Simulation summary

At the optB88-vdW level, TaNb6MoC4 (P3m1) shows a DOS near E<sub>F</sub> (about ±0.4 eV) of 0.476 states/eV per atom.